Relaxed structures from a DFT study of interstitial H near the interface of Al2SiO5 on GaN(0001)

They can include metastable forms and reference structures, such as a clean host or a free molecule. Learned potentials proposed many of the starting structures, and made any amorphous part.

A periodic cell (Al30Ga75H5N75O76Si15, charge +1), relaxed in r2SCAN:
276
Lattice="11.4785 0 0 -0.4415 11.47 0 0.5053 -0.5656 23.5528" pbc="T T T"
N 3.586 0.928 0.024
N 10.274 7.848 0.048
N 7.235 8.609 0.033
N 0.994 10.145 0.026
N 0.466 1.668 0.052
N 2.693 3.965 0.075
N 8.068 5.555 0.073
N 9.38 10.875 0.072
Ga 8.455 0.727 0.489
Ga 5.383 1.498 0.49
Ga 7.565 3.735 0.541
Ga 3.641 7.541 0.5
Ga 5.848 9.839 0.546
Ga 10.68 3.007 0.631
Ga 4.503 4.519 0.571
Ga 1.407 5.288 0.596
Ga 9.872 6.003 0.587
Ga 6.693 6.832 0.611
Ga 0.572 8.345 0.615
Ga 2.819 10.558 0.569
Ga 2.241 2.195 0.676
Ga 8.931 9.084 0.708
Ga -0.334 11.385 0.704
N 8.472 0.687 2.476
N 5.396 1.45 2.477
N 7.593 3.742 2.513
N 3.615 7.571 2.518
N 5.848 9.884 2.522
N 2.759 10.622 2.543
N 2.29 2.195 2.608
N 10.686 2.979 2.584
N 4.502 4.506 2.554
N 1.416 5.295 2.563
N 9.822 6.038 2.557
N 6.719 6.814 2.577
N 0.539 8.356 2.562
N 8.945 9.1 2.631
N -0.345 11.382 2.628
Ga 1.853 7.089 3.087
Ga 6.716 0.192 3.159
Ga 3.646 0.93 3.184
Ga 0.525 1.703 3.238
Ga 8.905 2.467 3.163
Ga 5.829 3.233 3.156
Ga 2.743 3.996 3.179
Ga 11.132 4.763 3.195
Ga 8.041 5.525 3.167
Ga 4.947 6.296 3.154
Ga 10.262 7.812 3.207
Ga 7.155 8.597 3.193
Ga 4.084 9.35 3.156
Ga 1.008 10.128 3.213
Ga 9.35 10.899 3.214
H 2.707 6.306 4.862
N 6.729 0.193 5.125
N 3.635 0.936 5.148
N 8.916 2.456 5.123
N 5.827 3.239 5.121
N 11.111 4.735 5.149
N 8.045 5.522 5.132
N 4.932 6.306 5.134
N 1.958 6.968 5.118
N 4.096 9.387 5.133
N 0.543 1.686 5.19
N 2.731 3.999 5.155
N 10.3 7.807 5.165
N 7.169 8.591 5.153
N 1.013 10.098 5.171
N 9.376 10.882 5.165
Ga 11.58 -0.096 5.827
Ga 8.49 0.685 5.791
Ga 5.398 1.46 5.777
Ga 2.316 2.199 5.811
Ga 10.669 2.946 5.788
Ga 7.596 3.732 5.765
Ga 4.512 4.509 5.785
Ga 9.805 6.023 5.78
Ga 6.72 6.796 5.765
Ga 0.523 8.379 5.846
Ga 8.935 9.094 5.791
Ga 5.863 9.889 5.788
Ga 2.77 10.636 5.824
Ga 1.345 5.151 5.863
Ga 3.771 7.669 5.876
N 8.506 0.68 7.74
N 5.386 1.46 7.724
N 10.699 2.967 7.737
N 7.603 3.728 7.718
N 4.502 4.512 7.732
N 9.834 6.029 7.718
N 6.706 6.794 7.715
N 8.944 9.083 7.742
N 5.835 9.867 7.741
N 11.578 -0.109 7.789
N 2.309 2.2 7.779
N 1.428 5.262 7.768
N 3.657 7.571 7.773
N 0.587 8.337 7.763
N 2.757 10.612 7.784
Ga 6.724 0.197 8.348
Ga 8.051 5.528 8.316
Ga 3.647 0.922 8.419
Ga 0.526 1.688 8.4
Ga 8.936 2.466 8.381
Ga 5.826 3.244 8.37
Ga 2.761 3.992 8.415
Ga 11.136 4.744 8.388
Ga 4.959 6.271 8.424
Ga 1.899 7.044 8.407
Ga 10.277 7.809 8.369
Ga 7.163 8.576 8.366
Ga 9.356 10.86 8.428
Ga 4.085 9.344 8.456
Ga 1.003 10.136 8.481
N 8.077 5.546 10.238
N 6.715 0.224 10.267
N 8.95 2.486 10.338
N 5.816 3.263 10.313
N 11.167 4.748 10.325
N 1.901 7.047 10.329
N 10.315 7.807 10.298
N 7.15 8.565 10.302
N 3.642 0.909 10.385
N 0.505 1.687 10.36
N 2.745 4.001 10.374
N 4.943 6.256 10.371
N 4.078 9.297 10.394
N 9.314 10.851 10.404
N 0.985 10.163 10.485
Ga 5.408 1.462 10.945
Ga 2.289 2.198 10.897
Ga 7.601 3.791 10.86
Ga 9.832 6.037 10.87
Ga 6.723 6.777 10.903
Ga 5.854 9.882 10.908
Ga 8.442 0.708 10.97
Ga 10.699 2.997 10.994
Ga 1.434 5.294 10.981
Ga 0.586 8.317 10.955
Ga 8.916 9.014 11.011
Ga 11.49 -0.07 11.057
Ga 4.506 4.503 11.065
Ga 3.644 7.521 11.129
Ga 2.82 10.588 11.132
H 9.032 8.644 12.487
O 6.021 10.362 12.61
O 7.574 3.829 12.706
O 9.793 5.676 12.71
O 6.84 6.404 12.685
O 8.355 1.083 12.834
O 5.458 1.815 12.8
O 2.236 2.085 12.753
O 0.958 8.182 12.757
O 11.093 0.369 12.906
O 11.102 3.154 12.891
O 4.162 4.159 12.926
O 1.184 5.451 12.874
O 3.568 7.069 12.901
O 3.311 10.419 12.891
Al 7.115 2.258 13.414
Al 0.619 1.775 13.526
Al 11.135 4.829 13.506
Al 8.191 5.427 13.519
Al 3.869 2.234 13.612
Al 2.158 6.646 13.81
Al 9.509 0.179 13.892
O 8.144 10.088 14.015
Si 6.456 10.082 14.1
Si 0.553 8.821 14.189
Al 6.35 7.044 14.292
O 1.332 10.207 14.444
Si 2.874 10.787 14.386
Si 4.282 4.758 14.462
O 10.493 8.878 14.479
O 3.465 0.886 14.646
O 8.126 7.031 14.626
O 5.937 8.653 14.619
O 8.772 4.471 14.881
O 5.566 5.595 14.855
Al 8.836 8.629 14.859
O 7.114 2.409 15.082
O 4.09 3.244 15.144
O 2.953 5.508 15.112
O 1.162 7.543 15.085
O 6.48 -0.274 15.16
O 0.794 1.741 15.197
O 11.198 5.252 15.278
O 9.734 0.763 15.466
O 3.555 10.274 15.848
Si 9.767 4.762 16.045
Al 0.096 6.765 16.438
O 8.623 9.232 16.428
Al 5.615 -0.371 16.65
Al 1.071 0.849 16.588
Si 6.681 2.448 16.578
O 5.316 1.528 16.846
Al 3.646 2.405 16.763
O 10.108 3.385 16.889
O 0.76 10.6 16.881
Al 9.498 1.37 17.015
O 1.761 3.525 17
Al 2.773 5.051 16.98
O 9.692 6.125 16.962
O 6.617 3.903 17.221
O 2.698 0.992 17.309
O 1.458 6.193 17.427
O 11.155 8.165 17.396
Al 2.656 10.648 17.395
O 7.782 1.616 17.526
Al 11.711 3.257 17.744
O 3.889 6.627 17.696
O 6.703 6.801 17.732
O 4.014 3.899 17.75
Si 8.141 9.709 17.837
O 6.528 10.135 17.755
O 11.308 1.402 17.898
Si 0.387 9.439 17.97
O 9.364 -0.272 18.233
Al 8.425 6.75 18.227
O 2.021 9.071 18.195
O 4.211 10.818 18.216
Al 2.408 7.342 18.445
Si 5.315 6.914 18.525
Al 5.569 4.095 18.592
O 8.434 8.457 18.837
O 11.314 4.106 19.217
Al 5.442 10.079 19.217
O 11.237 10.197 19.215
Al 10.746 0.152 19.257
O 8.811 5.318 19.271
O 4.96 8.315 19.296
Al 7.534 1.726 19.377
O 9.153 2.548 19.46
O 6.198 2.822 19.636
O 5.383 5.595 19.551
Si 9.736 4.098 19.677
O 7.092 0.077 19.952
O 2.066 6.97 20.048
O 10.674 0.903 20.908
O 5.349 10.036 21.084
O 1.745 -0.364 21.289
O 7.649 1.956 21.348
O 1.412 2.566 21.29
O 10.087 3.824 21.308
O 2.325 4.725 21.295
O 9.383 7.302 21.285
O 6.354 7.495 21.34
O 8.043 9.866 21.345
O 4.605 2.603 21.412
O 0.231 8.65 21.445
O 2.929 9.049 21.352
Al 9.422 2.141 21.534
Si 6.234 2.929 21.504
Al 0.447 4.23 21.52
O 6.696 4.472 21.499
Al 5.672 5.872 21.49
O 0.278 6.025 21.459
Si 2.418 6.352 21.483
O 4.051 6.679 21.505
Al 4.611 8.438 21.494
Si 6.755 10.813 21.473
Al 0.826 0.993 21.747
Al 7.929 8.145 21.676
Al 3.045 3.202 21.776
Si 10.868 7.317 21.839
Si 1.519 9.598 21.797
H 4.045 0.369 22.555
H 8.532 4.997 22.605
H 9.888 10.233 22.605
N 7.176 -0.339 23.254
N 9.459 1.934 23.431
N 6.309 2.694 23.419
N 2.309 6.524 23.364
N 11.685 4.168 23.49
N 5.475 5.715 23.525
N 4.63 8.743 23.48

A periodic cell (Al30Ga75H5N75O76Si15, charge +1), relaxed in r2SCAN:
276
Lattice="11.4785 0 0 -0.4415 11.47 0 0.5053 -0.5656 23.5528" pbc="T T T"
N 3.59 0.923 0.044
N 8.098 5.534 0.023
N 10.293 7.838 0.049
N 1.008 10.132 0.043
N 0.469 1.662 0.056
N 2.68 3.945 0.061
N 9.395 10.877 0.066
N 4.96 6.282 0.427
Ga 8.471 0.73 0.49
Ga 5.392 1.475 0.507
Ga 7.568 3.727 0.545
Ga 6.793 6.86 0.528
Ga 3.571 7.588 0.49
Ga 10.689 3.003 0.647
Ga 4.476 4.421 0.552
Ga 1.424 5.288 0.634
Ga 9.891 5.998 0.616
Ga 5.875 9.836 0.561
Ga 2.82 10.569 0.619
Ga 2.237 2.182 0.702
Ga 0.584 8.332 0.667
Ga 8.951 9.089 0.706
Ga -0.322 11.38 0.721
Ga 4.961 6.296 2.41
N 8.476 0.689 2.474
N 5.405 1.438 2.486
N 7.596 3.745 2.512
N 6.803 6.832 2.547
N 3.567 7.614 2.539
N 5.856 9.872 2.525
N 2.29 2.193 2.624
N 10.692 2.981 2.591
N 4.495 4.435 2.563
N 1.437 5.295 2.585
N 9.835 6.034 2.567
N 0.56 8.33 2.596
N 8.952 9.103 2.624
N 2.763 10.623 2.571
N -0.339 11.376 2.636
Ga 6.724 0.181 3.175
Ga 3.648 0.93 3.21
Ga 8.912 2.469 3.175
Ga 5.841 3.221 3.186
Ga 2.747 3.994 3.227
Ga 11.15 4.765 3.222
Ga 8.054 5.523 3.193
Ga 10.272 7.816 3.235
Ga 7.168 8.595 3.219
Ga 4.087 9.348 3.203
Ga 1.007 10.113 3.249
Ga 9.356 10.898 3.225
Ga 0.527 1.698 3.258
Ga 1.881 7.061 3.26
H 4.91 6.289 4.373
N 6.724 0.174 5.136
N 8.923 2.464 5.132
N 5.837 3.225 5.143
N 3.633 0.933 5.167
N 0.536 1.692 5.202
N 2.74 3.987 5.18
N 11.149 4.758 5.167
N 8.051 5.522 5.151
N 1.867 7.062 5.202
N 10.265 7.828 5.181
N 7.16 8.593 5.169
N 4.075 9.353 5.165
N 0.99 10.119 5.195
N 9.366 10.889 5.171
N 4.946 6.288 5.381
Ga 11.573 -0.092 5.841
Ga 8.485 0.689 5.801
Ga 5.398 1.443 5.793
Ga 2.304 2.201 5.829
Ga 10.686 2.975 5.797
Ga 7.602 3.734 5.785
Ga 4.498 4.448 5.841
Ga 1.43 5.27 5.823
Ga 9.825 6.035 5.791
Ga 6.766 6.814 5.829
Ga 0.547 8.344 5.845
Ga 8.93 9.104 5.81
Ga 5.834 9.865 5.813
Ga 2.754 10.625 5.838
Ga 3.6 7.611 5.87
N 8.495 0.684 7.75
N 5.382 1.456 7.739
N 10.694 2.975 7.746
N 7.6 3.732 7.735
N 9.831 6.037 7.732
N 11.565 -0.1 7.804
N 2.301 2.2 7.794
N 4.499 4.498 7.772
N 1.434 5.275 7.765
N 6.713 6.799 7.761
N 3.634 7.571 7.794
N 0.563 8.357 7.796
N 8.929 9.092 7.761
N 5.825 9.864 7.763
N 2.745 10.614 7.801
Ga 8.057 5.528 8.337
Ga 6.717 0.192 8.363
Ga 3.638 0.921 8.425
Ga 0.518 1.692 8.407
Ga 8.935 2.469 8.386
Ga 5.826 3.236 8.388
Ga 2.741 3.998 8.42
Ga 11.148 4.756 8.374
Ga 4.942 6.28 8.427
Ga 1.877 7.058 8.425
Ga 10.271 7.823 8.385
Ga 7.158 8.585 8.395
Ga 9.348 10.866 8.437
Ga 4.068 9.336 8.463
Ga 0.987 10.136 8.492
N 6.709 0.221 10.285
N 8.944 2.485 10.345
N 5.813 3.258 10.327
N 11.161 4.75 10.322
N 8.071 5.545 10.258
N 10.303 7.811 10.323
N 7.144 8.569 10.33
N 3.634 0.914 10.392
N 0.497 1.687 10.37
N 2.732 4 10.38
N 4.934 6.26 10.378
N 1.888 7.054 10.352
N 4.066 9.303 10.411
N 9.306 10.853 10.412
N 0.976 10.167 10.509
Ga 2.281 2.2 10.899
Ga 7.596 3.789 10.866
Ga 9.828 6.036 10.872
Ga 6.713 6.777 10.909
Ga 5.843 9.882 10.923
Ga 8.439 0.708 10.974
Ga 5.399 1.46 10.951
Ga 10.693 3 10.988
Ga 4.497 4.504 11.048
Ga 1.426 5.296 10.975
Ga 0.575 8.321 10.975
Ga 8.91 9.02 11.031
Ga 11.479 -0.069 11.063
Ga 3.636 7.523 11.134
Ga 2.81 10.597 11.137
H 9.041 8.688 12.515
O 6.003 10.335 12.634
O 7.563 3.826 12.712
O 9.784 5.67 12.716
O 6.826 6.407 12.695
O 8.346 1.073 12.841
O 5.447 1.809 12.81
O 2.229 2.075 12.762
O 0.952 8.188 12.793
O 11.075 0.362 12.915
O 11.096 3.151 12.893
O 4.154 4.163 12.905
O 1.17 5.464 12.867
O 3.557 7.087 12.912
O 3.299 10.493 12.907
Al 7.108 2.252 13.408
Al 0.605 1.767 13.519
Al 11.135 4.827 13.491
Al 8.178 5.432 13.511
Al 3.861 2.245 13.605
Al 2.121 6.686 13.789
Al 9.496 0.173 13.904
Si 6.433 10.074 14.125
O 8.12 10.089 14.058
Si 0.538 8.843 14.219
Al 6.346 7.047 14.304
Si 4.256 4.781 14.429
Si 2.858 10.826 14.403
O 10.481 8.917 14.517
O 1.32 10.233 14.457
O 8.125 7.04 14.623
O 3.453 0.927 14.698
O 5.924 8.648 14.665
O 8.714 4.48 14.891
O 5.53 5.613 14.858
Al 8.823 8.634 14.881
O 7.135 2.358 15.08
O 4.081 3.269 15.124
O 2.909 5.507 15.069
O 1.134 7.557 15.115
O 6.449 -0.279 15.178
O 0.761 1.701 15.193
O 11.18 5.232 15.267
O 9.717 0.725 15.494
O 3.53 10.287 15.86
Si 9.746 4.746 16.021
Al 11.553 6.751 16.452
O 8.616 9.172 16.48
Al 1.015 0.792 16.574
Si 6.657 2.425 16.557
Al 5.578 -0.355 16.657
Al 3.573 2.375 16.692
O 5.279 1.53 16.837
O 10.076 3.354 16.844
O 1.736 3.496 16.911
Al 2.731 5.026 16.9
O 0.72 10.549 16.891
Al 9.464 1.379 17.02
O 9.698 6.107 16.951
O 6.583 3.895 17.165
O 2.642 0.967 17.308
O 1.45 6.167 17.419
Al 2.624 10.638 17.406
O 7.747 1.621 17.546
O 3.883 6.646 17.537
O 11.138 8.119 17.471
O 6.74 6.833 17.566
Al 11.694 3.233 17.673
O 3.951 3.878 17.711
O 6.524 10.165 17.783
O 11.283 1.388 17.888
Si 8.127 9.704 17.869
Si 0.368 9.411 18.008
Al 8.433 6.762 18.176
O 2.01 9.054 18.211
O 4.183 10.822 18.226
O 9.347 -0.285 18.254
Si 5.324 6.96 18.293
Al 2.43 7.322 18.398
Al 5.51 4.061 18.498
O 8.383 8.44 18.883
O 11.304 4.142 19.107
O 4.972 8.291 19.153
Al 5.408 10.044 19.194
O 11.228 10.199 19.24
Al 10.731 0.155 19.26
O 8.782 5.327 19.259
O 5.393 5.635 19.344
Al 7.523 1.798 19.398
O 9.17 2.568 19.425
O 6.175 2.904 19.64
Si 9.757 4.119 19.627
O 7.088 0.167 20.022
O 2.201 6.925 20.015
O 10.672 0.914 20.908
O 5.384 9.986 21.04
Al 5.658 5.957 21.076
O 1.763 -0.372 21.308
O 7.669 2.134 21.329
O 1.401 2.56 21.29
O 10.139 3.851 21.26
O 2.369 4.699 21.294
O 9.434 7.277 21.272
O 6.387 7.511 21.284
O 8.073 9.884 21.308
O 4.583 2.473 21.412
O 0.267 8.64 21.439
O 2.945 9.025 21.363
Al 9.443 2.179 21.527
Si 6.175 2.94 21.518
O 0.372 6.04 21.451
Si 2.426 6.327 21.483
Si 6.769 10.804 21.462
Al 0.48 4.226 21.562
O 6.405 4.539 21.609
O 4.107 6.647 21.577
Al 7.982 8.16 21.603
Al 4.614 8.453 21.584
Al 0.824 0.981 21.753
Al 3.048 3.155 21.768
Si 10.913 7.309 21.848
Si 1.54 9.593 21.821
H 4.046 0.369 22.576
H 8.628 4.97 22.556
H 9.905 10.241 22.599
N 7.187 -0.344 23.236
N 9.468 1.942 23.421
N 6.311 2.668 23.411
N 2.306 6.52 23.354
N 11.703 4.169 23.502
N 7.769 8.068 23.522
N 4.646 8.763 23.495

A periodic cell (Al30Ga75H5N75O76Si15, charge +1), relaxed in r2SCAN:
276
Lattice="11.4785 0 0 -0.4415 11.47 0 0.5053 -0.5656 23.5528" pbc="T T T"
N 3.595 0.907 0.012
N 0.459 1.654 0.048
N 7.238 8.6 0.035
N 0.996 10.13 0.035
N 2.693 3.953 0.089
N 8.072 5.548 0.074
N 10.283 7.841 0.058
N 9.38 10.864 0.071
Ga 8.458 0.718 0.488
Ga 5.389 1.486 0.484
Ga 7.573 3.728 0.539
Ga 3.638 7.527 0.523
Ga 2.238 2.16 0.641
Ga 10.683 3.002 0.629
Ga 4.519 4.511 0.551
Ga 1.404 5.298 0.595
Ga 9.875 6 0.594
Ga 6.697 6.824 0.612
Ga 0.584 8.327 0.646
Ga 5.85 9.826 0.551
Ga 2.822 10.539 0.576
Ga 8.935 9.074 0.712
Ga -0.335 11.368 0.705
N 8.473 0.682 2.476
N 5.4 1.439 2.473
N 7.6 3.736 2.513
N 4.514 4.486 2.539
N 3.616 7.548 2.534
N 5.848 9.873 2.524
N 2.762 10.606 2.547
N 2.287 2.149 2.581
N 10.691 2.976 2.583
N 1.421 5.286 2.564
N 9.826 6.035 2.561
N 6.723 6.804 2.577
N 0.562 8.327 2.585
N 8.947 9.094 2.633
N -0.346 11.37 2.628
Ga 2.736 3.946 3.012
Ga 5.84 3.219 3.149
Ga 6.72 0.177 3.16
Ga 3.657 0.906 3.174
Ga 0.517 1.691 3.225
Ga 8.911 2.461 3.162
Ga 11.135 4.763 3.2
Ga 8.047 5.521 3.171
Ga 4.953 6.282 3.156
Ga 1.879 7.059 3.219
Ga 10.272 7.812 3.223
Ga 7.158 8.589 3.196
Ga 4.084 9.329 3.167
Ga 1.007 10.111 3.224
Ga 9.349 10.891 3.215
H 3.032 5.051 4.754
N 6.725 0.176 5.126
N 3.641 0.954 5.142
N 8.935 2.455 5.124
N 5.864 3.213 5.118
N 2.773 4.116 5.101
N 8.04 5.524 5.135
N 4.942 6.274 5.134
N 4.073 9.348 5.139
N 0.556 1.72 5.18
N 11.114 4.759 5.154
N 1.865 7.052 5.18
N 10.272 7.832 5.174
N 7.162 8.595 5.152
N 0.996 10.131 5.176
N 9.375 10.896 5.165
Ga 11.577 -0.087 5.826
Ga 8.487 0.685 5.793
Ga 5.413 1.445 5.783
Ga 2.307 2.149 5.824
Ga 10.681 2.977 5.792
Ga 7.629 3.731 5.769
Ga 9.795 6.05 5.779
Ga 6.715 6.81 5.767
Ga 3.644 7.571 5.808
Ga 0.554 8.357 5.826
Ga 8.929 9.104 5.794
Ga 5.834 9.863 5.788
Ga 2.762 10.617 5.818
Ga 4.654 4.496 5.851
Ga 1.312 5.325 5.868
N 8.501 0.69 7.741
N 5.389 1.466 7.726
N 10.699 2.983 7.738
N 7.607 3.735 7.722
N 9.832 6.043 7.721
N 6.705 6.801 7.717
N 3.646 7.566 7.748
N 8.935 9.099 7.746
N 5.829 9.87 7.741
N 11.575 -0.084 7.788
N 2.316 2.229 7.758
N 4.518 4.512 7.757
N 1.426 5.282 7.772
N 0.572 8.365 7.778
N 2.752 10.626 7.779
Ga 6.723 0.195 8.35
Ga 8.052 5.539 8.319
Ga 3.653 0.927 8.417
Ga 0.522 1.706 8.4
Ga 8.939 2.473 8.384
Ga 5.842 3.239 8.393
Ga 2.758 4.02 8.412
Ga 11.135 4.761 8.389
Ga 4.953 6.298 8.425
Ga 1.891 7.076 8.412
Ga 10.276 7.83 8.37
Ga 7.16 8.585 8.366
Ga 4.074 9.335 8.433
Ga 9.354 10.872 8.428
Ga 0.994 10.146 8.477
N 8.076 5.553 10.241
N 6.713 0.23 10.269
N 8.952 2.493 10.34
N 5.82 3.267 10.326
N 11.166 4.759 10.326
N 1.898 7.06 10.335
N 10.309 7.817 10.303
N 7.147 8.572 10.303
N 3.64 0.922 10.379
N 0.509 1.7 10.356
N 2.745 4.012 10.368
N 4.94 6.266 10.373
N 4.071 9.304 10.382
N 9.314 10.861 10.404
N 0.982 10.176 10.486
Ga 2.291 2.211 10.898
Ga 7.606 3.799 10.868
Ga 9.83 6.048 10.873
Ga 6.722 6.784 10.905
Ga 5.847 9.886 10.904
Ga 8.441 0.714 10.971
Ga 5.407 1.465 10.951
Ga 10.7 3.007 10.995
Ga 1.433 5.307 10.979
Ga 0.58 8.329 10.956
Ga 8.912 9.023 11.012
Ga 11.49 -0.059 11.056
Ga 4.507 4.514 11.066
Ga 3.64 7.532 11.131
Ga 2.817 10.595 11.123
H 9.024 8.658 12.49
O 6.018 10.36 12.608
O 7.576 3.833 12.711
O 9.792 5.68 12.713
O 6.839 6.407 12.686
O 8.353 1.087 12.835
O 5.456 1.817 12.804
O 2.237 2.092 12.753
O 0.957 8.188 12.759
O 11.092 0.378 12.904
O 11.104 3.16 12.891
O 4.161 4.165 12.925
O 1.186 5.457 12.874
O 3.569 7.079 12.903
O 3.309 10.437 12.885
Al 7.115 2.261 13.417
Al 0.619 1.78 13.526
Al 11.138 4.835 13.505
Al 8.192 5.433 13.523
Al 3.869 2.239 13.614
Al 2.158 6.654 13.811
Al 9.509 0.183 13.891
O 8.141 10.094 14.018
Si 6.453 10.085 14.099
Si 0.551 8.827 14.19
Al 6.35 7.048 14.293
O 1.333 10.213 14.442
Si 2.874 10.795 14.383
Si 4.282 4.764 14.462
O 10.492 8.891 14.479
O 3.462 0.893 14.649
O 8.126 7.036 14.626
O 5.937 8.657 14.622
O 8.769 4.474 14.885
O 5.566 5.599 14.856
Al 8.836 8.634 14.859
O 7.115 2.409 15.085
O 4.091 3.25 15.144
O 2.953 5.513 15.111
O 1.158 7.547 15.087
O 6.476 -0.271 15.159
O 0.793 1.741 15.197
O 11.199 5.251 15.278
O 9.735 0.764 15.467
O 3.555 10.276 15.844
Si 9.768 4.761 16.045
Al 0.097 6.764 16.44
O 8.624 9.23 16.431
Al 5.614 -0.371 16.65
Al 1.068 0.842 16.584
Si 6.679 2.445 16.579
O 5.313 1.527 16.846
Al 3.64 2.404 16.761
O 10.11 3.383 16.887
O 0.759 10.592 16.88
Al 9.498 1.373 17.014
O 1.766 3.522 16.994
Al 2.776 5.051 16.979
O 9.695 6.123 16.964
O 6.617 3.899 17.225
O 2.695 0.988 17.309
O 1.46 6.191 17.426
O 11.155 8.162 17.402
Al 2.656 10.645 17.393
O 7.78 1.61 17.526
Al 11.715 3.253 17.738
O 3.891 6.62 17.695
O 6.707 6.796 17.731
O 4.013 3.894 17.752
Si 8.141 9.706 17.839
O 6.528 10.132 17.756
O 11.309 1.399 17.894
Si 0.389 9.435 17.973
O 9.363 -0.275 18.235
Al 8.428 6.746 18.228
O 2.024 9.067 18.195
O 4.21 10.813 18.216
Al 2.411 7.338 18.446
Si 5.318 6.907 18.523
Al 5.567 4.087 18.594
O 8.434 8.453 18.839
O 11.319 4.1 19.213
Al 5.44 10.071 19.217
O 11.243 10.198 19.217
Al 10.746 0.15 19.253
O 8.816 5.314 19.271
O 4.96 8.308 19.292
Al 7.537 1.718 19.377
O 9.157 2.542 19.454
O 6.199 2.813 19.638
O 5.387 5.589 19.55
Si 9.741 4.092 19.674
O 7.09 0.07 19.956
O 2.068 6.963 20.048
O 10.676 0.897 20.905
O 5.35 10.025 21.086
O 1.752 -0.375 21.298
O 7.657 1.953 21.343
O 1.415 2.558 21.297
O 10.092 3.817 21.305
O 2.327 4.719 21.301
O 9.389 7.292 21.294
O 6.357 7.489 21.34
O 8.045 9.856 21.344
O 4.608 2.606 21.418
O 0.231 8.646 21.449
O 2.931 9.036 21.362
Al 9.427 2.135 21.532
Si 6.24 2.923 21.498
Al 0.45 4.225 21.524
O 6.699 4.467 21.5
Al 5.673 5.866 21.488
O 0.286 6.021 21.464
Si 2.42 6.349 21.485
O 4.053 6.669 21.502
Al 4.613 8.427 21.505
Si 6.757 10.801 21.473
Al 0.826 0.982 21.743
Al 7.933 8.136 21.679
Al 3.046 3.198 21.782
Si 10.875 7.311 21.849
Si 1.522 9.586 21.807
H 4.061 0.333 22.543
H 8.54 4.992 22.606
H 9.888 10.222 22.605
N 7.18 -0.35 23.253
N 9.464 1.926 23.429
N 6.318 2.681 23.414
N 2.314 6.518 23.365
N 11.687 4.163 23.492
N 5.477 5.71 23.525
N 4.633 8.726 23.488
